Calculated properties

Compound, Space group, System, Functional, Remark, Result
ScPdGa, P-6m2, -, SevenNet-l3i5 (machine-learned potential), -, Debye temperature from elastic constants 218.1 K
BaSrMnVO6, F-43m, -, AM05+SOC, -, net magnetization 0.2 Bohr magnetons per atom
V, P63/mmc, -, PBEsol+DMFT, -, long-time d-shell moment in the paramagnet (maximum over sites) 0.317 μB; instantaneous d-shell moment (maximum over sites) 1.929 μB; quasiparticle mass renormalization 1.345
beta1-Cu3Al, -, "(110) biaxial strain, ε = +0.75%", r2SCAN, -, D(E) averaged from about 0.2 eV below to about 0.2 eV above E_F 0.256 states/eV per atom; Fermi-surface average of v_F 12.26 10⁵ m/s; strain energy per atom 1.131 meV/atom; mean in-plane normal stress in the tension-positive convention 2.254 GPa
Co3Si, P6_3/mmc, +3% uniaxial strain parallel to [1-100], PBEsol, -, "D(E) averaged from about 0.2 eV below to about 0.2 eV above E_F 1.194 states/eV per atom; strain energy per atom 10.21 meV/atom; σ (uniaxial, tension positive) 10.37 GPa"
Al4SSe5, C2/m, -, PET-OMAD-S (machine-learned potential), -, lowest optical-branch frequency at the BZ center (negative for an imaginary mode) -79.79 1/cm
LuCuP2, P4/nmm, -, MACE-MPA-0 (machine-learned potential), -, E_f -0.9 eV/atom
AgAu5P, P4/mmm, -, PBEsol, -, D(E) averaged from about 0.2 eV below to about 0.2 eV above E_F 0.327 states/eV per atom
GaAlBSb3, Cm, -, HSE03, -, conduction-band effective mass 0.21 mₑ
Ti4Ru5Al, P4/mmm, -, SG4, doubtful: it includes the strain energy of another functional's geometry, E_f -0.8 eV/atom
CSe2, P42/mnm, at 1.5 GPa, B3LYP, -, computed band gap 3.0 eV
CrRhAs, P-62m, moments aligned in the same direction, WC, -, net magnetization 1.1 Bohr magnetons per atom